AgAlS2 (space group No. 33), +1.5% strain applied along the [001] axis by r²SCAN+SOC -> energy relative to the unstrained structure 1.269 meV atom⁻¹, uniaxial stress σ (positive in tension) 1.288 GPa
alpha-quartz GeO2 (space group P3121), -2% uniaxial strain along [0001] by DFT (PBEsol) -> energy relative to the unstrained structure 1.596 meV atom⁻¹, uniaxial stress σ (positive in tension) -1.823 GPa
Ge5Se7 (space group C2/m), +1% uniaxial strain along [100] by SevenNet-0 (machine-learned potential) -> energy relative to the unstrained structure 0.217 meV atom⁻¹, uniaxial stress σ (positive in tension) 0.276 GPa
Cu2HgSiSeS2Te (space group Cm), +2% uniaxial strain along [001] by DFT (PBEsol) -> energy relative to the unstrained structure 1.692 meV atom⁻¹, uniaxial stress σ (positive in tension) 1.269 GPa
Al2GaP3 (space group No. 156), +1.6% [0001] uniaxial strain, lateral dimensions fixed by GFN1-xTB (tight binding) -> energy relative to the unstrained structure 2.219 meV atom⁻¹, uniaxial stress σ (positive in tension) 2.054 GPa
AgF4Li3Sr4Te4 (space group No. 121), -1% strain applied along the [110] axis by r2SCAN meta-GGA -> energy relative to the unstrained structure 0.611 meV atom⁻¹, uniaxial stress σ (positive in tension) -0.782 GPa
S5Se2TeZn8 (space group No. 156), -1.5% (0001) biaxial strain by Stillinger-Weber (force field) -> energy relative to the unstrained structure 5.242 meV atom⁻¹, average of the two in-plane principal stresses (tension taken as positive) -2.543 GPa
Ni4AgPdSn8 (space group C2/m), -3% biaxial strain in the (001) plane, other dimensions held by MACE-MPA-0 (machine-learned potential) -> energy relative to the unstrained structure 23.21 meV atom⁻¹, average of the two in-plane principal stresses (tension taken as positive) -6.655 GPa
SC16 AsGa, (001) in-plane biaxial strain of +2.4%, no out-of-plane cell relaxation by GFN1-xTB (tight binding) -> energy relative to the unstrained structure 9.788 meV atom⁻¹, average of the two in-plane principal stresses (tension taken as positive) 2.793 GPa
CdHgSeTe (space group No. 25), +1% (010) biaxial strain by vdW-DF2 -> energy relative to the unstrained structure 1.258 meV atom⁻¹, average of the two in-plane principal stresses (tension taken as positive) 0.560 GPa
Cl6CsI (space group No. 148), (0001) in-plane biaxial strain of -4.5%, no out-of-plane cell relaxation by PET-MAD-S 1.6 (machine-learned potential) -> energy relative to the unstrained structure 10.94 meV atom⁻¹, average of the two in-plane principal stresses (tension taken as positive) -1.456 GPa
W5Mo7 (space group P2/m), -2% biaxial strain in the (001) plane by PET-OMat-S (machine-learned potential) -> energy relative to the unstrained structure 18.61 meV atom⁻¹, average of the two in-plane principal stresses (tension taken as positive) -9.523 GPa